Sc₃Na₂RbS₆ (Cm, No. 8), fixed RbNa₂Sc₃Se₆ cell by PBEsol (remark: doubtful: a control may not isolate what it is meant to, or may not be quite as described) → min. optical phonon freq. at Γ (imag. as negative) 60.67 cm^-1
bixbyite indium oxide (Ia3̄, No. 206), +2.4% (001) biaxial strain, out-of-plane dimension fixed by PBEsol → min. optical phonon freq. at Γ (imag. as negative) 96.05 cm^-1
In₄NAs₂Sb (I4̄, No. 82) by LDA → min. optical phonon freq. at Γ (imag. as negative) 49.13 cm^-1
Mg₆SSe₂Te₃ (Pm, No. 6) by PBEsol → min. optical phonon freq. at Γ (imag. as negative) 36.04 cm^-1
ZnLi₂GeTe₄ (I4̄2m, No. 121) by r2SCAN → min. optical phonon freq. at Γ (imag. as negative) 52.11 cm^-1
CaHOF (R3m, No. 160), +1.6% (0001) biaxial strain, out-of-plane dimension fixed by r2SCAN+D4 → min. optical phonon freq. at Γ (imag. as negative) 235.3 cm^-1, average ε_∞ 2.159, static refractive index n(0) averaged over directions 1.469, refractive index difference n_e − n_o -0.058
full-Heusler Fe₂TiGe by PBEsol → min. optical phonon freq. at Γ (imag. as negative) 246.8 cm^-1
Cd2Cu (P4/mmm) by PBEsol → min. optical phonon freq. at Γ (imag. as negative) 56.79 cm^-1
BiPtTe (Pmn2₁, No. 31), +2.4% uniaxial deformation along [001], cell otherwise fixed by r2SCAN → min. optical phonon freq. at Γ (imag. as negative) 53.94 cm^-1
sinoite (disilicon dinitride oxide), biaxially strained by +4.5% in the (001) plane by PBEsol → min. optical phonon freq. at Γ (imag. as negative) 200.3 cm^-1, average lattice thermal conductivity at room temperature 109.5 W/m·K, Tr(κ_L)/3 at room temperature with zero isotopic mass variance 111.6 W/m·K
Mg₂SrH₆ (P3̄1m, No. 162), biaxially strained by -0.75% in the (112̄0) plane by HSE06 → min. optical phonon freq. at Γ (imag. as negative) 108.7 cm^-1
AuTa (P4/mmm, No. 123), fixed TaPt cell by PET-OMat-S (machine-learned potential) → min. optical phonon freq. at Γ (imag. as negative) 118.0 cm^-1
Ni₆VTa (Cmmm, No. 65), +1% [100] uniaxial strain by r2SCAN → min. optical phonon freq. at Γ (imag. as negative) 114.7 cm^-1
Ga₂InN₂As (Imm2, No. 44), biaxially strained by +1.5% in the (001) plane by PBEsol → min. optical phonon freq. at Γ (imag. as negative) 64.40 cm^-1
lead orthosilicate (I4/mmm, No. 139) by WC → min. optical phonon freq. at Γ (imag. as negative) -57.00 cm^-1
Bi₄CdZnSr₄ (Cm, No. 8) by PBEsol → min. optical phonon freq. at Γ (imag. as negative) 40.78 cm^-1
SiC₂P₄ (Pn3̄m, No. 224) by PET-MAD-S 1.6 (machine-learned potential) → min. optical phonon freq. at Γ (imag. as negative) -272.5 cm^-1
AuSb (P2₁/m, No. 11) by PET-OMat-S (machine-learned potential) → min. optical phonon freq. at Γ (imag. as negative) 27.80 cm^-1
GaInS₃ (Cmc2₁, No. 36), -1% [100] uniaxial strain by rVV10 → min. optical phonon freq. at Γ (imag. as negative) 39.29 cm^-1
Cs2SrMg2S4 (C2/m), +0.8% biaxial strain in the (001) plane by HSE06 → min. optical phonon freq. at Γ (imag. as negative) 34.88 cm^-1
SiO2 (C2221), +3.6% shear strain between [100] and [010] by r2SCAN → min. optical phonon freq. at Γ (imag. as negative) 54.86 cm^-1, average ε_∞ 2.154, static refractive index n(0) averaged over directions 1.468; vs observed: unstrained SiO2 (amorphous): electronic permittivity 2.15 (high-frequency dielectric constant); unstrained SiO2 (quartz, P3121): refractive index 1.54 (natural)
potassium oxide (P4₂/mnm, No. 136) by N12 → min. optical phonon freq. at Γ (imag. as negative) 16.13 cm^-1
silicon carbide (Cmmm, No. 65), pressurized to 9 GPa by LDA → min. optical phonon freq. at Γ (imag. as negative) 212.6 cm^-1
Heusler InCu₂Sc by HSE12s → min. optical phonon freq. at Γ (imag. as negative) 119.9 cm^-1
ordered ZnS₀.₅Se₀.₅ (P3m1, No. 156), pressurized to 4 GPa by PBEsol → min. optical phonon freq. at Γ (imag. as negative) 53.69 cm^-1, average lattice thermal conductivity at room temperature 18.43 W/m·K, κ_L perpendicular to c at room temperature 19.08 W/m·K, c-axis phonon thermal conductivity κ_ph at room temperature 17.13 W/m·K, Tr(κ_L)/3 at room temperature with zero isotopic mass variance 19.34 W/m·K
full-Heusler TaFe2Al (Fm-3m) by r2SCAN → min. optical phonon freq. at Γ (imag. as negative) 222.8 cm^-1, average lattice thermal conductivity at room temperature 34.53 W/m·K, Tr(κ_L)/3 at room temperature with zero isotopic mass variance 35.05 W/m·K
RhAuMnHf (F4̄3m, No. 216), fixed HfMnRuRh cell by PET-OMat-S (machine-learned potential) → min. optical phonon freq. at Γ (imag. as negative) 94.07 cm^-1
Br₃F (Cmc2₁, No. 36), pressurized to 6 GPa by LDA → min. optical phonon freq. at Γ (imag. as negative) 41.48 cm^-1
MoPt2 (Immm), -1% uniaxial strain along [100] by HSE06 → min. optical phonon freq. at Γ (imag. as negative) 112.5 cm^-1
Cu₅Ge (R32, No. 155), biaxially strained by +1.6% in the (0001) plane by PBEsol → min. optical phonon freq. at Γ (imag. as negative) 111.3 cm^-1
AuNiPd₄ (P4/mmm, No. 123) by EAM (force field) → min. optical phonon freq. at Γ (imag. as negative) 58.76 cm^-1
chalcopyrite magnesium silicon arsenide, biaxially strained by -3% in the (001) plane by r2SCAN → min. optical phonon freq. at Γ (imag. as negative) 79.66 cm^-1